Simulation summary

Formula & Case & Theory & net Bader charge of the reacting Ti atom at the TS [e] & net Bader charge of the reacting Ru atom at the TS [e] & net Bader charge of the reacting C atom at the TS [e] \\
\hline
clean TiN(100) surface & reaction RuCpEt(CO)2 → Ru(C5H5)(CO)2* + Et* (RuCpEt(CO)2 = dicarbonyl(cyclopentadienyl)(ethyl)ruthenium) at a full inhibitor layer of acetic acid (bound by AcOH → C2H3O2* + ½ H2; 5.6 per nm²), less one molecule per cell,, 1.78 nm² cell & r2SCAN+rVV10 & 1.99 & 0.69 & -0.20 \\